crystal & system & functional & remark & result \\
\hline
hydroxylated bixbyite In2O3(111), with 3.4 bridging OH per nm² & reaction O-H* + SnBr4 → O-SnBr3* + HBr (first ligand exchange), 1.78 nm² cell & transition-state theory on r2SCAN+rVV10 & this method missed its lab check on barriers; a lower path may exist; the products lie above the transition state; the saddle may be that of another motion & log₁₀ of the first-order rate constant for crossing the barrier from an intermediate, in s⁻¹, at 100 °C -10.4; log₁₀ of the first-order rate constant for crossing the barrier from an intermediate, in s⁻¹, at 200 °C -5.4; log₁₀ of the first-order rate constant for crossing the barrier from an intermediate, in s⁻¹, at 300 °C -2.1; log₁₀ of the first-order rate constant for crossing the barrier from an intermediate, in s⁻¹, at 400 °C 0.2 \\
Cr adatom on bare NiAl(110) & - & r2SCAN+rVV10 & - & d(ad–Ni), shortest, most stable site 2.52 Å; perpendicular height over the clean surface's highest atom, in the most favorable site 1.87 Å; Bader partial charge at the energetically preferred site 0.43 e; unsigned Hirshfeld spin moment of the adatom in its ground-state adsorption site 4.43 Bohr magnetons \\